Task: estimate the DFT (LDA) result for MnFe2 (space group Cmcm).
Answer: density of states within about 0.2 eV of the Fermi level 1.186 states/eV per atom

Q: What does DFT (PBEsol) give for Na2SnGeTe4 (space group Fmm2) (remark: doubtful: the gap is so narrow that the bands may be inverted)?
A: The hole mass (harmonic mean over directions) is 0.529 m_e.

Q: What does AM05 give for BaPdSe2O6 (space group C2/c)?
A: The volume is 17 Å³/atom.

Q: What does DFT (r2SCAN) give for K2SrSnTe4 (space group I-42m)?
A: The lowest optical phonon at the zone centre (negative if imaginary) is 50.06 cm⁻¹.

Experiment gives LiGaO2 (Pna21) a band gap of 5.2 eV.
Task: estimate the DFT (LDA) result for LiGaO2 (space group I-42d).
Answer: theoretical smallest direct gap 3.190 eV

Q: What does DFT (r2SCAN) give for MoCuAl2 (space group P4/mmm)?
A: The volume is 14 Å³/atom.

Task: estimate the r²SCAN+D3(BJ)-ATM result for Na2H4O2BrI (space group Pmm2).
Answer: volume 17 Å³/atom

Task: estimate the MACE-MPA-0 (machine-learned potential) result for cubic double perovskite Ba2ScTaO6.
Answer: volume 14 Å³/atom